Computed values

1. monoclinic hafnium oxide, Hf-site Al, charge 0, spin 1/2, about C1 symmetry, nucleus: O with 1 Al at 2.10 Å and 2 Hf at 2.29 Å, with the most spin: r2SCAN on HSE06 geometries (remark: a lower, rearranged state exists) quadrupole coupling eQVzz/h of ¹⁷O -12.6 MHz, net spin on the atom (in its Voronoi cell) 0.781 electrons